ordered Ge₀.₅Sn₀.₅O₂ in P2₁/c, No. 14 by WC → directionally averaged hole effective mass (harmonic mean) 1.491 m_e
Lu₃NbO₇ in Cmcm, No. 63 by AK13 → directionally averaged hole effective mass (harmonic mean) 2.954 m_e